We ran CHGNet 0.3.0 (machine-learned potential) on Sc3VO6 (R-3) and found that its C11 is 190.2 GPa, its C12 is 133.0 GPa, its C13 is 111.4 GPa, its C33 is 178.0 GPa and its C44 is 22.72 GPa.
We ran PBEsol on tetragonal Ti6O2N (P42/mnm, no. 136) (remark: doubtful: the cell is unstable against strain in DFT) and found that its C11 is 144.8 GPa, its C12 is 357.5 GPa, its C13 is 113.2 GPa, its C33 is 404.2 GPa and its C44 is 151.8 GPa.
When rhombohedral Ga2Zn2SrBa2 (R-3m, no. 166) is calculated with PET-OMat-S (machine-learned potential), the C11 is 24.82 GPa, the C12 is -2.74 GPa, the C13 is 0.17 GPa, the C33 is 0.42 GPa and the C44 is 0.07 GPa.
When CaAu2In2 (I4/mmm) is calculated with PET-OMat-S (machine-learned potential), the C11 is 50.15 GPa, the C12 is 68.77 GPa, the C13 is 54.28 GPa, the C33 is 88.83 GPa and the C44 is 11.41 GPa.
When tetragonal NiTa (P4/nmm, no. 129) is calculated with EAM (force field), the C11 is 121.4 GPa, the C12 is 131.7 GPa, the C13 is 122.9 GPa, the C33 is 176.4 GPa and the C44 is 66.25 GPa.
When tetragonal Ga2MoTi2 (P4/mbm, no. 127) is calculated with PBEsol (remark: doubtful: the cell is unstable against strain in DFT), the C11 is 164.2 GPa, the C12 is 247.8 GPa, the C13 is 98.61 GPa, the C33 is 227.7 GPa and the C44 is 114.8 GPa.
When tetragonal Pb8Te (I4/mmm, no. 139) is calculated with PET-MAD-S 1.6 (machine-learned potential), the C11 is 48.62 GPa, the C12 is 37.51 GPa, the C13 is 43.87 GPa, the C33 is 43.54 GPa and the C44 is 6.86 GPa.
We ran SevenNet-0 (machine-learned potential) on tetragonal RhTa (P4/nmm, no. 129) and found that its C11 is 236.9 GPa, its C12 is 238.1 GPa, its C13 is 199.8 GPa, its C33 is 274.7 GPa and its C44 is 45.93 GPa.
We ran SevenNet-0 (machine-learned potential) on cubic AlCuPtMn (F-43m, no. 216) and found that its C11 is 155.5 GPa, its C12 is 164.0 GPa and its C44 is 40.50 GPa.
When tetragonal Sn3IrCa (I4mm, no. 107) is calculated with PET-OMAD-S (machine-learned potential), the C11 is 78.77 GPa, the C12 is 66.15 GPa, the C13 is 71.79 GPa, the C33 is 105.4 GPa and the C44 is -1.01 GPa.
When tetragonal PuSF (P4/nmm, no. 129) is calculated with PBEsol, the C11 is 67.85 GPa, the C12 is 121.1 GPa, the C13 is 44.40 GPa, the C33 is 129.3 GPa and the C44 is 11.25 GPa.
We ran PBEsol on GeScGaTe4 (I-4) and found that its C11 is 33.79 GPa, its C12 is 19.73 GPa, its C13 is 19.90 GPa, its C33 is 24.69 GPa, its C44 is 6.16 GPa and its frequency of the highest optical mode at Γ in the computed cell is 239.0 cm-1.
When Hf (Im-3m) is calculated with SevenNet-0 (machine-learned potential), the C11 is 82.46 GPa, the C12 is 90.91 GPa and the C44 is -0.07 GPa.
When trigonal Al2Ga3SbN3As3 (P31m, no. 157) is calculated with PET-MAD-S 1.6+D3(BJ) (machine-learned potential) (remark: doubtful: the cell is unstable against strain in DFT), the C11 is 137.7 GPa, the C12 is 34.14 GPa, the C13 is 62.34 GPa, the C33 is 194.5 GPa and the C44 is -105.1 GPa.
When tetragonal CuIr2O6 (P42/mnm, no. 136) is calculated with SevenNet-l3i5 (machine-learned potential), the C11 is 210.6 GPa, the C12 is 256.7 GPa, the C13 is 211.0 GPa, the C33 is 451.8 GPa and the C44 is 77.99 GPa.
When trigonal zirconium tungstate (P-3m1, no. 164) is calculated with SevenNet-l3i5+D3(BJ) (machine-learned potential) (remark: doubtful: the cell is unstable against strain in DFT), the C11 is 76.19 GPa, the C12 is 89.94 GPa, the C13 is 23.85 GPa, the C33 is 19.35 GPa and the C44 is -5.79 GPa.
We ran EAM (force field) on cubic Al2CuNi (Fm-3m, no. 225) and found that its C11 is 57.94 GPa, its C12 is 66.11 GPa and its C44 is 55.95 GPa.
When V5GaAl2 (I4/mmm) is calculated with PET-OMat-S (machine-learned potential) (remark: doubtful: the cell is unstable against strain in DFT), the C11 is 142.8 GPa, the C12 is 170.2 GPa, the C13 is 113.6 GPa, the C33 is 199.4 GPa and the C44 is 91.48 GPa.
When KLi2Au3P2 (R-3m) is calculated with r²SCAN (remark: doubtful: the cell is unstable against strain in DFT), the C11 is -95.97 GPa, the C12 is 175.8 GPa, the C13 is 25.57 GPa, the C33 is 74.87 GPa and the C44 is -57.84 GPa.
When tetragonal ZrScTe (P4/nmm, no. 129) is calculated with PET-OMat-S (machine-learned potential), the C11 is 90.17 GPa, the C12 is 97.77 GPa, the C13 is 57.19 GPa, the C33 is 141.6 GPa and the C44 is 33.86 GPa.
When CaMgTe2O8 (P-3m1) is calculated with MACE-MPA-0+D3(BJ) (machine-learned potential), the C11 is 133.2 GPa, the C12 is 77.10 GPa, the C13 is 41.41 GPa, the C33 is 85.48 GPa, the C44 is -7.98 GPa and the frequency of the highest optical mode at Γ in the computed cell is 822.0 cm-1.
When AuZn2Ga (P4/mmm) is calculated with PET-MAD-S 1.6 (machine-learned potential), the C11 is 73.59 GPa, the C12 is 77.59 GPa, the C13 is 76.14 GPa, the C33 is 209.1 GPa and the C44 is 39.49 GPa.
When SnPtO4 (I41md) is calculated with MACE-MPA-0+D3(BJ) (machine-learned potential), the C11 is 349.3 GPa, the C12 is 32.50 GPa, the C13 is 147.7 GPa, the C33 is 410.8 GPa and the C44 is 79.44 GPa.
When tetragonal NbTaSc2Ge2 (P-4m2, no. 115) is calculated with PBEsol (remark: doubtful: the cell is unstable against strain in DFT), the C11 is 119.8 GPa, the C12 is 174.5 GPa, the C13 is 73.76 GPa, the C33 is 249.0 GPa and the C44 is 65.68 GPa.